Relaxed structures from a DFT study of the ligand transfer F* + Sn(acac)2 → acac* + SnF(acac), which hands acac to a top Hf atom (originally bonded to 6 F) on amorphous HfF4

They can include metastable forms and reference structures, such as a clean host or a free molecule. Learned potentials proposed many of the starting structures, and made any amorphous part.

A slab (C10F84H14Hf21O4Sn), relaxed in r2SCAN+rVV10 with the first 41 atoms held:
134
Lattice="11.8 0 0 0 11.8 0 0 0 30" pbc="T T F"
F 5.717 9.584 6
F 1.492 7.548 6.907
F 9.397 2.659 7.144
F 1.214 11.111 7.293
F 5.964 4.958 7.647
F 2.848 3.16 7.697
F 9.274 11.02 7.718
F 5.382 11.571 7.737
F 3.58 6.214 7.822
F 3.494 8.928 7.803
Hf 5.394 9.531 7.841
F 5.854 7.575 8.051
F 11.416 1.073 8.326
F 5.754 2.096 8.572
F 0.294 3.442 8.555
F 7.288 9.639 8.612
F 8.407 6.707 8.658
Hf 2.073 7.484 8.687
Hf 10.201 2.698 8.822
F 10.072 4.825 8.817
F 11.653 7.276 8.796
F 3.118 0.094 8.944
F 1.584 5.478 9.087
Hf 5.205 5.897 9.073
Hf 1.021 11.507 9.11
F 1.482 9.423 9.271
Hf 2.189 3.504 9.42
Hf 8.826 10.73 9.517
Hf 5.036 0.693 9.615
F 9.318 0.978 9.594
F 9.474 8.8 9.646
Hf 9.971 6.732 9.745
F 4.931 10.3 9.732
F 11.016 10.793 9.744
F 8.427 3.249 9.844
F 3.878 7.447 9.807
F 1.375 1.622 9.867
F 7.02 11.754 9.894
F 3.743 4.77 10.005
F 3.712 2.307 10.123
F 6.196 4.356 10.172
F 6.26 6.854 10.538
F 10.869 2.745 10.861
F 1.632 7.371 10.87
F 10.92 5.307 10.978
F 1.703 11.217 11.125
F 6.036 1.945 11.173
F 1.336 3.743 11.309
F 8.666 6.635 11.319
F 11.042 7.725 11.302
F 4.13 0.249 11.485
Hf 7.36 3.428 11.546
F 7.392 8.926 11.479
F 9.013 11.046 11.597
F 8.41 1.662 12.037
F 11.29 0.338 12.11
F 9.169 4.083 12.218
F 6.881 5.211 12.389
Hf 11.379 3.98 12.459
Hf 6.987 7.322 12.477
F 2.264 9.22 12.512
F 0.749 5.685 12.703
F 4.937 7.197 12.664
Hf 0.776 7.733 12.68
Hf 2.842 11.146 12.785
F 11.495 9.512 12.868
F 4.611 10.107 12.86
Hf 9.681 0.482 13.108
F 2.415 1.358 13.116
F 4.228 4.507 13.324
F 10.587 2.343 13.422
F 6.815 3.006 13.509
F 2.531 6.956 13.621
F 4.672 1.593 13.823
F 1.204 3.409 13.751
F 8.509 7.165 13.82
F 10.961 7.192 13.805
F 6.675 8.904 13.87
F 6.579 11.637 13.932
F 10.666 4.803 14.133
F 9.426 10.459 14.051
F 1.253 11.046 14.056
Hf 3.143 2.945 14.335
Hf 4.213 6.322 14.536
F 6.196 6.357 14.484
F 8.425 1.294 14.644
F 0.983 8.567 14.709
F 10.939 0.255 14.779
Hf 5.443 10.164 14.842
F 3.593 11.076 14.771
F 4.298 8.448 14.917
Hf 11.36 10.009 14.923
Hf 6.437 1.739 15.063
F 2.863 4.786 15.22
F 8.484 4.879 15.273
Hf 9.734 6.341 15.375
F 4.966 3.169 15.504
F 10.171 8.573 15.68
F 2.534 2.058 15.879
F 5.526 0.21 16.039
F 11.379 6.049 16.31
F 4.375 6.394 16.424
F 6.302 9.606 16.436
F 7.139 2.311 16.718
F 0.174 10.437 16.666
Sn 11.149 2.799 16.774
O 8.693 6.845 17.043
O 9.998 1.069 17.353
H 8.812 10.709 17.375
O 9.771 4.217 17.647
H 6.084 7.464 17.656
C 7.925 6.502 18.015
C 10.235 0.228 18.283
C 9.338 10.828 18.322
C 6.885 7.498 18.399
H 7.299 8.504 18.366
C 8.859 4.222 18.537
H 9.905 9.924 18.547
O 0.313 2.487 18.646
C 7.99 5.305 18.721
H 8.225 2.238 18.851
H 8.591 10.963 19.11
C 11.229 0.364 19.262
C 0.3 1.442 19.393
C 8.701 3.032 19.43
H 6.459 7.285 19.377
H 7.267 5.198 19.516
H 9.676 2.67 19.756
H 2.32 1.456 20.018
H 11.34 11.348 19.962
H 8.082 3.257 20.296
C 1.33 1.446 20.48
H 1.245 0.584 21.137
H 1.241 2.367 21.058

A slab (C10F84H14Hf21O4Sn), relaxed in r2SCAN+rVV10 with the first 41 atoms held:
134
Lattice="11.8 0 0 0 11.8 0 0 0 30" pbc="T T F"
F 5.717 9.584 6
F 1.492 7.548 6.907
F 9.397 2.659 7.144
F 1.214 11.111 7.293
F 5.964 4.958 7.647
F 2.848 3.16 7.697
F 9.274 11.02 7.718
F 5.382 11.571 7.737
F 3.58 6.214 7.822
F 3.494 8.928 7.803
Hf 5.394 9.531 7.841
F 5.854 7.575 8.051
F 11.416 1.073 8.326
F 5.754 2.096 8.572
F 0.294 3.442 8.555
F 7.288 9.639 8.612
F 8.407 6.707 8.658
Hf 2.073 7.484 8.687
Hf 10.201 2.698 8.822
F 10.072 4.825 8.817
F 11.653 7.276 8.796
F 3.118 0.094 8.944
F 1.584 5.478 9.087
Hf 5.205 5.897 9.073
Hf 1.021 11.507 9.11
F 1.482 9.423 9.271
Hf 2.189 3.504 9.42
Hf 8.826 10.73 9.517
Hf 5.036 0.693 9.615
F 9.318 0.978 9.594
F 9.474 8.8 9.646
Hf 9.971 6.732 9.745
F 4.931 10.3 9.732
F 11.016 10.793 9.744
F 8.427 3.249 9.844
F 3.878 7.447 9.807
F 1.375 1.622 9.867
F 7.02 11.754 9.894
F 3.743 4.77 10.005
F 3.712 2.307 10.123
F 6.196 4.356 10.172
F 6.217 6.848 10.596
F 10.853 2.763 10.872
F 1.629 7.358 10.865
F 10.909 5.324 10.976
F 1.753 11.2 11.125
F 6.009 1.918 11.156
F 1.291 3.807 11.3
F 8.666 6.586 11.311
F 11.046 7.75 11.279
F 4.189 0.205 11.472
Hf 7.325 3.399 11.546
F 7.447 8.899 11.534
F 9.024 11.046 11.595
F 8.376 1.639 12.024
F 11.288 0.407 12.115
F 9.117 4.067 12.175
Hf 11.315 4.006 12.478
F 6.842 5.143 12.454
Hf 7.058 7.266 12.482
F 2.333 9.216 12.496
Hf 0.79 7.76 12.665
F 0.635 5.721 12.798
F 11.609 9.595 12.804
Hf 2.93 11.125 12.782
F 2.355 1.363 12.916
F 4.695 10.049 12.873
F 5.119 6.959 12.965
Hf 9.672 0.499 13.107
F 3.978 4.363 13.313
F 10.476 2.396 13.456
F 6.683 2.873 13.483
F 2.539 6.903 13.516
F 10.842 7.404 13.724
F 4.523 1.272 13.827
F 1.071 3.36 13.755
F 8.429 6.746 13.871
F 10.425 4.943 14.035
F 6.754 8.722 13.976
F 9.52 10.443 14.021
F 1.297 11.155 14.009
F 6.595 11.449 13.988
Hf 3.017 2.782 14.289
F 8.352 1.228 14.619
Hf 4.014 6.154 14.728
F 1.044 8.606 14.654
F 10.927 0.324 14.788
F 3.547 10.808 14.796
F 4.317 8.283 14.932
Hf 5.433 9.968 14.913
Hf 11.473 10.117 14.872
Hf 6.324 1.539 15.003
F 5.821 5.657 15.076
F 2.756 4.552 15.328
F 4.821 2.921 15.439
Hf 9.977 6.532 15.465
F 2.353 1.82 15.765
F 0.04 6.232 15.832
F 10.357 8.676 15.756
H 11.001 2.691 15.888
F 5.459 0.01 16.045
F 8.251 7.236 16.3
O 9.445 4.837 16.407
F 3.589 6.547 16.537
F 6.201 9.389 16.545
F 0.33 10.537 16.596
F 6.984 2.122 16.667
H 0.097 3.949 16.715
C 11.11 3.202 16.849
C 9.83 3.885 17.189
H 0.549 8.312 17.372
H 11.407 2.474 17.6
H 1.247 6.742 17.696
O 10.178 6.965 17.862
O 7.347 5.133 18.126
C 0.691 7.565 18.148
C 9.049 3.482 18.259
Sn 7.984 7.12 18.484
C 7.8 4.035 18.592
C 11.183 7.086 18.68
H 9.358 2.592 18.79
H 1.293 7.983 18.953
H 5.922 3.208 19.075
C 6.903 3.309 19.541
H 7.282 2.327 19.812
C 11.116 6.774 20.036
O 8.873 6.042 20.238
H 6.778 3.922 20.438
H 0.231 6.906 20.595
C 10.036 6.192 20.717
H 9.987 4.62 22.137
C 10.237 5.683 22.114
H 11.254 5.823 22.473
H 9.537 6.187 22.784

A slab (C10F84H14Hf21O4Sn), relaxed in r2SCAN+rVV10 with the first 41 atoms held:
134
Lattice="11.8 0 0 0 11.8 0 0 0 30" pbc="T T F"
F 5.717 9.584 6
F 1.492 7.548 6.907
F 9.397 2.659 7.144
F 1.214 11.111 7.293
F 5.964 4.958 7.647
F 2.848 3.16 7.697
F 9.274 11.02 7.718
F 5.382 11.571 7.737
F 3.58 6.214 7.822
F 3.494 8.928 7.803
Hf 5.394 9.531 7.841
F 5.854 7.575 8.051
F 11.416 1.073 8.326
F 5.754 2.096 8.572
F 0.294 3.442 8.555
F 7.288 9.639 8.612
F 8.407 6.707 8.658
Hf 2.073 7.484 8.687
Hf 10.201 2.698 8.822
F 10.072 4.825 8.817
F 11.653 7.276 8.796
F 3.118 0.094 8.944
F 1.584 5.478 9.087
Hf 5.205 5.897 9.073
Hf 1.021 11.507 9.11
F 1.482 9.423 9.271
Hf 2.189 3.504 9.42
Hf 8.826 10.73 9.517
Hf 5.036 0.693 9.615
F 9.318 0.978 9.594
F 9.474 8.8 9.646
Hf 9.971 6.732 9.745
F 4.931 10.3 9.732
F 11.016 10.793 9.744
F 8.427 3.249 9.844
F 3.878 7.447 9.807
F 1.375 1.622 9.867
F 7.02 11.754 9.894
F 3.743 4.77 10.005
F 3.712 2.307 10.123
F 6.196 4.356 10.172
F 6.259 6.855 10.544
F 10.865 2.749 10.862
F 1.644 7.371 10.869
F 10.912 5.312 10.983
F 1.712 11.209 11.125
F 6.029 1.939 11.171
F 1.334 3.746 11.309
F 8.669 6.648 11.332
F 11.056 7.739 11.278
F 4.137 0.24 11.485
Hf 7.354 3.42 11.546
F 7.387 8.921 11.507
F 9.019 11.058 11.59
F 8.403 1.663 12.03
F 11.301 0.348 12.12
F 9.155 4.085 12.214
F 6.872 5.201 12.394
Hf 11.376 3.98 12.463
Hf 6.977 7.308 12.481
F 2.275 9.218 12.521
F 0.747 5.689 12.705
F 4.941 7.172 12.681
Hf 0.779 7.74 12.669
Hf 2.856 11.143 12.786
F 11.508 9.519 12.854
F 4.623 10.096 12.867
Hf 9.685 0.503 13.109
F 2.398 1.353 13.09
F 4.189 4.49 13.32
F 10.572 2.359 13.428
F 6.798 2.986 13.508
F 2.521 6.951 13.625
F 10.923 7.2 13.737
F 4.643 1.541 13.824
F 1.183 3.402 13.757
F 8.473 7.059 13.865
F 6.679 8.852 13.905
F 6.567 11.589 13.941
F 9.435 10.473 14.023
F 10.641 4.826 14.111
F 1.25 11.059 14.052
Hf 3.118 2.918 14.332
F 6.161 6.284 14.527
F 8.395 1.27 14.635
Hf 4.187 6.291 14.553
F 0.957 8.56 14.705
F 10.919 0.278 14.798
F 3.574 11.025 14.779
F 4.279 8.416 14.909
Hf 5.431 10.122 14.865
Hf 11.367 10.052 14.909
Hf 6.409 1.692 15.049
F 2.841 4.758 15.234
Hf 9.797 6.393 15.357
F 4.956 3.151 15.474
F 8.654 4.86 15.536
F 10.143 8.595 15.581
F 2.551 2.012 15.869
F 5.507 0.152 16.038
F 11.581 6.108 16.135
F 4.288 6.399 16.445
F 6.253 9.522 16.466
F 7.079 2.231 16.722
F 0.134 10.421 16.678
O 8.904 6.914 17.092
H 6.407 7.219 17.414
H 8.353 4.168 17.801
C 8.409 7.607 18.052
O 11.3 7.838 18.127
H 9.238 2.765 18.316
O 10.866 4.776 18.314
Sn 0.73 6.108 18.329
C 6.966 7.367 18.336
C 8.82 3.708 18.675
C 9.156 8.473 18.847
H 6.9 6.432 18.905
H 6.521 8.166 18.923
C 10.556 8.57 18.856
H 0.008 10.24 19.114
C 9.921 4.588 19.158
H 8.068 3.512 19.436
H 8.608 9.076 19.557
C 11.233 9.561 19.747
C 9.869 5.148 20.439
O 0.144 6.306 20.446
H 0.144 9.034 20.388
H 10.534 10.132 20.355
H 9 4.921 21.04
C 10.852 5.96 21.009
H 10.552 7.586 22.336
C 10.652 6.498 22.395
H 9.77 6.088 22.882
H 11.539 6.292 22.996

A slab (C5F83H7Hf21O2), relaxed in r2SCAN+rVV10 with the first 41 atoms held:
118
Lattice="11.8 0 0 0 11.8 0 0 0 30" pbc="T T F"
F 5.717 9.584 6
F 1.492 7.548 6.907
F 9.397 2.659 7.144
F 1.214 11.111 7.293
F 5.964 4.958 7.647
F 2.848 3.16 7.697
F 9.274 11.02 7.718
F 5.382 11.571 7.737
F 3.58 6.214 7.822
F 3.494 8.928 7.803
Hf 5.394 9.531 7.841
F 5.854 7.575 8.051
F 11.416 1.073 8.326
F 5.754 2.096 8.572
F 0.294 3.442 8.555
F 7.288 9.639 8.612
F 8.407 6.707 8.658
Hf 2.073 7.484 8.687
Hf 10.201 2.698 8.822
F 10.072 4.825 8.817
F 11.653 7.276 8.796
F 3.118 0.094 8.944
F 1.584 5.478 9.087
Hf 5.205 5.897 9.073
Hf 1.021 11.507 9.11
F 1.482 9.423 9.271
Hf 2.189 3.504 9.42
Hf 8.826 10.73 9.517
Hf 5.036 0.693 9.615
F 9.318 0.978 9.594
F 9.474 8.8 9.646
Hf 9.971 6.732 9.745
F 4.931 10.3 9.732
F 11.016 10.793 9.744
F 8.427 3.249 9.844
F 3.878 7.447 9.807
F 1.375 1.622 9.867
F 7.02 11.754 9.894
F 3.743 4.77 10.005
F 3.712 2.307 10.123
F 6.196 4.356 10.172
F 6.238 6.865 10.565
F 10.857 2.758 10.871
F 1.634 7.346 10.861
F 10.911 5.321 10.983
F 1.72 11.206 11.123
F 6.019 1.931 11.167
F 1.301 3.786 11.303
F 8.686 6.631 11.338
F 11.055 7.747 11.266
F 4.155 0.218 11.478
Hf 7.337 3.413 11.549
F 7.433 8.932 11.479
F 9.028 11.061 11.588
F 8.391 1.658 12.034
F 11.295 0.398 12.121
F 9.136 4.083 12.191
F 6.863 5.19 12.42
Hf 11.338 3.985 12.473
Hf 7.039 7.314 12.45
F 2.295 9.209 12.488
Hf 0.785 7.748 12.661
F 0.671 5.698 12.785
F 11.554 9.552 12.824
Hf 2.879 11.122 12.784
F 5.091 7.031 12.892
F 4.643 10.049 12.857
F 2.359 1.338 13.016
Hf 9.68 0.497 13.116
F 4.049 4.414 13.324
F 10.507 2.387 13.46
F 6.755 2.956 13.504
F 2.544 6.924 13.542
F 10.859 7.313 13.711
F 4.593 1.451 13.796
F 1.102 3.371 13.755
F 8.365 6.821 13.92
F 6.739 8.791 13.913
F 6.555 11.535 13.927
F 9.461 10.449 14.008
F 1.274 11.061 14.047
F 10.484 4.915 14.071
Hf 3.051 2.842 14.319
F 8.362 1.232 14.631
Hf 4.078 6.206 14.695
F 0.981 8.549 14.668
F 10.924 0.271 14.792
F 3.589 10.957 14.774
F 4.324 8.355 14.918
Hf 11.395 10.043 14.906
Hf 5.445 10.052 14.871
Hf 6.35 1.632 15.019
F 5.937 5.795 14.957
F 2.772 4.646 15.294
Hf 9.906 6.457 15.412
F 4.859 3.03 15.473
F 10.149 8.623 15.661
F 2.448 1.881 15.811
F 5.514 0.094 16.042
F 11.581 6.504 16.29
O 9.606 4.648 16.357
F 3.835 6.529 16.544
F 6.276 9.478 16.467
F 7.052 2.293 16.638
F 0.201 10.415 16.646
O 8.417 6.944 16.725
H 9.621 2.257 17.184
C 9.067 4.286 17.467
C 7.811 6.361 17.707
H 5.859 7.147 17.686
C 9.515 2.971 17.999
C 8.148 5.084 18.142
H 10.507 3.111 18.438
C 6.723 7.132 18.358
H 7.027 8.168 18.498
H 8.84 2.583 18.758
H 7.651 4.683 19.013
H 6.419 6.681 19.3

A slab (C10F84H14Hf21O4Sn), relaxed in r2SCAN+rVV10 with the first 41 atoms held:
134
Lattice="11.8 0 0 0 11.8 0 0 0 30" pbc="T T F"
F 5.717 9.584 6
F 1.492 7.548 6.907
F 9.397 2.659 7.144
F 1.214 11.111 7.293
F 5.964 4.958 7.647
F 2.848 3.16 7.697
F 9.274 11.02 7.718
F 5.382 11.571 7.737
F 3.58 6.214 7.822
F 3.494 8.928 7.803
Hf 5.394 9.531 7.841
F 5.854 7.575 8.051
F 11.416 1.073 8.326
F 5.754 2.096 8.572
F 0.294 3.442 8.555
F 7.288 9.639 8.612
F 8.407 6.707 8.658
Hf 2.073 7.484 8.687
Hf 10.201 2.698 8.822
F 10.072 4.825 8.817
F 11.653 7.276 8.796
F 3.118 0.094 8.944
F 1.584 5.478 9.087
Hf 5.205 5.897 9.073
Hf 1.021 11.507 9.11
F 1.482 9.423 9.271
Hf 2.189 3.504 9.42
Hf 8.826 10.73 9.517
Hf 5.036 0.693 9.615
F 9.318 0.978 9.594
F 9.474 8.8 9.646
Hf 9.971 6.732 9.745
F 4.931 10.3 9.732
F 11.016 10.793 9.744
F 8.427 3.249 9.844
F 3.878 7.447 9.807
F 1.375 1.622 9.867
F 7.02 11.754 9.894
F 3.743 4.77 10.005
F 3.712 2.307 10.123
F 6.196 4.356 10.172
F 6.201 6.874 10.583
F 10.863 2.742 10.864
F 1.622 7.337 10.85
F 10.914 5.322 10.997
F 1.706 11.227 11.114
F 6.046 1.961 11.168
F 11.051 7.766 11.231
F 1.322 3.75 11.302
F 8.687 6.668 11.338
F 7.403 8.981 11.385
F 4.147 0.216 11.492
Hf 7.364 3.447 11.57
F 9.012 11.065 11.595
F 11.295 0.325 12.134
F 8.412 1.684 12.052
F 9.185 4.1 12.24
F 6.917 5.244 12.43
Hf 7.04 7.391 12.418
Hf 11.382 3.96 12.47
F 2.214 9.212 12.452
Hf 0.74 7.711 12.648
F 0.741 5.666 12.739
Hf 2.841 11.105 12.779
F 11.452 9.492 12.852
F 4.587 10.027 12.866
Hf 9.679 0.484 13.121
F 2.379 1.3 13.099
F 5.162 6.993 13.055
F 10.58 2.332 13.434
F 4.022 4.481 13.418
F 6.768 2.997 13.51
F 2.557 6.97 13.485
F 10.801 7.137 13.622
F 1.189 3.362 13.744
F 4.642 1.54 13.795
F 6.705 8.935 13.816
F 8.359 7.127 13.903
F 6.547 11.614 13.911
F 9.405 10.45 14.04
F 1.244 10.991 14.055
F 10.765 4.724 14.219
Hf 3.094 2.845 14.367
F 8.396 1.267 14.646
F 0.931 8.498 14.637
F 10.912 0.23 14.809
Hf 3.963 6.272 14.778
F 3.591 11.038 14.759
Hf 11.341 9.988 14.905
Hf 5.446 10.121 14.859
Hf 6.397 1.688 15.04
F 8.465 4.903 15.043
F 4.348 8.416 14.984
Hf 9.789 6.284 15.318
F 2.785 4.62 15.409
F 5.721 5.844 15.374
F 4.898 3.04 15.548
F 10.145 8.514 15.595
F 2.466 1.918 15.876
F 11.757 6.424 15.904
F 5.516 0.142 16.036
F 6.357 9.545 16.421
F 3.28 6.769 16.495
F 7.092 2.223 16.713
F 0.16 10.355 16.654
O 8.464 6.939 16.818
O 10.214 4.956 17.006
H 9.812 2.342 17.161
C 7.766 6.24 17.623
C 9.27 4.307 17.657
H 5.688 6.562 17.742
C 8.064 4.898 17.945
Sn 0.475 5.581 17.896
H 9.397 9.266 18.028
C 9.619 2.924 18.067
H 6.658 7.979 18.147
C 6.592 6.9 18.259
O 11.426 7.491 18.314
H 7.338 4.337 18.515
H 8.817 2.449 18.625
H 10.538 2.931 18.656
H 10.858 9.933 18.733
C 10.02 9.266 18.928
C 10.517 7.872 19.133
H 6.499 6.611 19.306
O 11.179 5.087 19.776
H 9.425 9.618 19.768
C 9.959 7.084 20.144
C 10.303 5.757 20.413
H 9.198 7.541 20.761
H 9.049 4.186 21.082
C 9.606 5.019 21.518
H 8.924 5.651 22.082
H 10.351 4.586 22.188

A slab (C10F84H14Hf21O4Sn), relaxed in r2SCAN+rVV10 with the first 41 atoms held:
134
Lattice="11.8 0 0 0 11.8 0 0 0 30" pbc="T T F"
F 5.717 9.584 6
F 1.492 7.548 6.907
F 9.397 2.659 7.144
F 1.214 11.111 7.293
F 5.964 4.958 7.647
F 2.848 3.16 7.697
F 9.274 11.02 7.718
F 5.382 11.571 7.737
F 3.58 6.214 7.822
F 3.494 8.928 7.803
Hf 5.394 9.531 7.841
F 5.854 7.575 8.051
F 11.416 1.073 8.326
F 5.754 2.096 8.572
F 0.294 3.442 8.555
F 7.288 9.639 8.612
F 8.407 6.707 8.658
Hf 2.073 7.484 8.687
Hf 10.201 2.698 8.822
F 10.072 4.825 8.817
F 11.653 7.276 8.796
F 3.118 0.094 8.944
F 1.584 5.478 9.087
Hf 5.205 5.897 9.073
Hf 1.021 11.507 9.11
F 1.482 9.423 9.271
Hf 2.189 3.504 9.42
Hf 8.826 10.73 9.517
Hf 5.036 0.693 9.615
F 9.318 0.978 9.594
F 9.474 8.8 9.646
Hf 9.971 6.732 9.745
F 4.931 10.3 9.732
F 11.016 10.793 9.744
F 8.427 3.249 9.844
F 3.878 7.447 9.807
F 1.375 1.622 9.867
F 7.02 11.754 9.894
F 3.743 4.77 10.005
F 3.712 2.307 10.123
F 6.196 4.356 10.172
F 6.201 6.873 10.585
F 1.62 7.337 10.848
F 10.862 2.743 10.865
F 10.912 5.322 10.998
F 1.708 11.227 11.114
F 6.046 1.96 11.168
F 11.05 7.766 11.232
F 1.321 3.75 11.302
F 8.685 6.668 11.338
F 7.398 8.98 11.391
F 4.149 0.216 11.491
Hf 7.364 3.446 11.57
F 9.012 11.063 11.594
F 11.295 0.327 12.131
F 8.412 1.682 12.051
F 9.184 4.098 12.241
F 6.917 5.242 12.432
Hf 7.039 7.388 12.422
Hf 11.381 3.96 12.471
F 2.218 9.212 12.45
Hf 0.741 7.712 12.646
F 0.737 5.667 12.739
F 11.457 9.495 12.849
Hf 2.845 11.105 12.778
F 4.591 10.029 12.867
Hf 9.68 0.483 13.12
F 2.381 1.302 13.094
F 5.16 6.988 13.055
F 10.579 2.332 13.434
F 4.02 4.479 13.417
F 6.767 2.993 13.51
F 2.557 6.967 13.474
F 10.805 7.143 13.627
F 1.189 3.362 13.745
F 4.643 1.532 13.795
F 6.703 8.929 13.826
F 8.364 7.13 13.902
F 6.551 11.607 13.919
F 9.41 10.448 14.039
F 1.247 10.995 14.052
F 10.761 4.727 14.218
Hf 3.095 2.84 14.364
F 8.398 1.265 14.646
F 0.937 8.501 14.635
F 10.915 0.231 14.807
Hf 3.954 6.271 14.776
F 3.59 11.036 14.76
Hf 11.348 9.991 14.903
Hf 5.442 10.115 14.866
Hf 6.397 1.682 15.039
F 4.336 8.415 14.975
F 8.461 4.912 15.051
Hf 9.79 6.29 15.321
F 2.787 4.614 15.412
F 5.711 5.861 15.386
F 4.899 3.035 15.544
F 10.154 8.519 15.601
F 2.467 1.91 15.872
F 11.76 6.422 15.907
F 5.519 0.137 16.041
F 6.326 9.522 16.436
F 3.245 6.779 16.479
F 7.092 2.224 16.711
F 0.169 10.359 16.651
O 8.483 6.955 16.827
O 10.212 4.96 17.008
H 9.754 2.343 17.16
C 7.78 6.263 17.638
H 5.801 6.969 17.559
C 9.266 4.319 17.661
Sn 0.496 5.568 17.887
C 8.065 4.92 17.955
H 9.551 9.331 18.01
C 9.604 2.933 18.069
C 6.627 6.953 18.276
O 11.491 7.489 18.328
H 7.342 4.367 18.538
H 6.884 7.992 18.477
H 10.543 2.926 18.626
H 8.813 2.474 18.656
H 10.976 9.938 18.833
C 10.113 9.282 18.949
C 10.572 7.873 19.135
H 6.295 6.445 19.179
O 11.194 5.079 19.765
H 9.474 9.617 19.765
C 9.978 7.08 20.119
C 10.305 5.748 20.386
H 9.203 7.536 20.719
H 9.069 4.151 21.028
C 9.581 5.008 21.471
H 8.857 5.63 21.993
H 10.307 4.61 22.182

A slab (C10F84H14Hf21O4Sn), relaxed in r2SCAN+rVV10 with the first 41 atoms held:
134
Lattice="11.8 0 0 0 11.8 0 0 0 30" pbc="T T F"
F 5.717 9.584 6
F 1.492 7.548 6.907
F 9.397 2.659 7.144
F 1.214 11.111 7.293
F 5.964 4.958 7.647
F 2.848 3.16 7.697
F 9.274 11.02 7.718
F 5.382 11.571 7.737
F 3.58 6.214 7.822
F 3.494 8.928 7.803
Hf 5.394 9.531 7.841
F 5.854 7.575 8.051
F 11.416 1.073 8.326
F 5.754 2.096 8.572
F 0.294 3.442 8.555
F 7.288 9.639 8.612
F 8.407 6.707 8.658
Hf 2.073 7.484 8.687
Hf 10.201 2.698 8.822
F 10.072 4.825 8.817
F 11.653 7.276 8.796
F 3.118 0.094 8.944
F 1.584 5.478 9.087
Hf 5.205 5.897 9.073
Hf 1.021 11.507 9.11
F 1.482 9.423 9.271
Hf 2.189 3.504 9.42
Hf 8.826 10.73 9.517
Hf 5.036 0.693 9.615
F 9.318 0.978 9.594
F 9.474 8.8 9.646
Hf 9.971 6.732 9.745
F 4.931 10.3 9.732
F 11.016 10.793 9.744
F 8.427 3.249 9.844
F 3.878 7.447 9.807
F 1.375 1.622 9.867
F 7.02 11.754 9.894
F 3.743 4.77 10.005
F 3.712 2.307 10.123
F 6.196 4.356 10.172
F 6.2 6.849 10.608
F 10.849 2.765 10.877
F 1.612 7.351 10.856
F 10.908 5.325 10.984
F 1.748 11.202 11.12
F 6.011 1.924 11.158
F 1.287 3.801 11.3
F 8.656 6.57 11.294
F 11.029 7.751 11.28
F 4.191 0.193 11.472
Hf 7.33 3.405 11.547
F 7.465 8.903 11.514
F 9.03 11.058 11.593
F 8.38 1.648 12.03
F 11.297 0.409 12.123
F 9.124 4.072 12.191
Hf 11.316 4.002 12.486
F 6.851 5.147 12.461
Hf 7.078 7.277 12.478
F 2.312 9.215 12.474
Hf 0.774 7.757 12.659
F 0.646 5.708 12.8
F 11.585 9.587 12.807
Hf 2.921 11.113 12.778
F 2.359 1.351 12.898
F 4.678 10.024 12.871
F 5.15 6.927 13.023
Hf 9.679 0.506 13.111
F 3.971 4.384 13.3
F 10.483 2.395 13.465
F 6.692 2.887 13.487
F 2.547 6.92 13.475
F 1.081 3.35 13.749
F 10.865 7.371 13.731
F 4.546 1.301 13.795
F 8.455 6.787 13.838
F 6.76 8.744 13.956
F 9.504 10.454 14.017
F 1.291 11.14 14.015
F 6.582 11.463 13.976
F 10.442 4.937 14.072
Hf 3.026 2.772 14.265
F 8.353 1.22 14.625
F 1.053 8.624 14.643
Hf 3.98 6.149 14.711
F 10.928 0.313 14.802
F 3.561 10.824 14.792
Hf 5.444 9.976 14.91
Hf 11.45 10.104 14.874
Hf 6.328 1.556 15.003
F 4.348 8.272 14.963
F 5.725 5.606 15.216
F 2.772 4.524 15.326
F 4.808 2.914 15.442
Hf 10.009 6.484 15.51
F 2.386 1.744 15.708
F 10.296 8.651 15.7
F 0.237 6.374 15.779
F 5.468 0.038 16.048
F 8.298 6.804 16.309
O 9.917 4.593 16.47
F 3.327 6.613 16.47
F 6.239 9.433 16.534
F 7.006 2.214 16.636
F 0.283 10.471 16.62
H 9.766 2.207 17.058
O 10.485 6.945 17.623
H 0.941 2.486 17.653
C 9.635 4.25 17.658
Sn 1.03 7.142 17.785
O 1.2 5.031 17.913
C 9.604 2.79 17.961
H 2.587 2.767 18.142
H 8.645 2.517 18.403
C 1.554 2.796 18.5
C 9.752 6.498 18.613
H 10.381 2.563 18.697
C 9.371 5.178 18.688
C 1.219 4.2 18.886
H 8.656 8.182 19.153
H 1.441 2.095 19.324
H 8.904 4.819 19.595
C 9.367 7.502 19.636
H 10.233 8.089 19.942
O 0.592 6.84 19.981
C 0.96 4.513 20.223
H 8.889 7.049 20.502
C 0.639 5.79 20.696
H 0.995 3.703 20.938
C 0.305 5.977 22.148
H 11.045 6.231 22.233
H 0.867 6.823 22.544
H 0.504 5.087 22.742
